Calculated properties

| Crystal | Space group | Functional | Result |
|---|---|---|---|
| CaGe(PO4)2 | C2/c | r2SCAN | heat of formation -2.52 eV/atom |
| AlVO3 | R3c | r²SCAN+U | highest magnetic moment on any atom 1.56 μ_B; saturation magnetisation μ_0M_s 0.50 T; energy by which FM order is favored over the best competing order 8 meV per magnetic atom |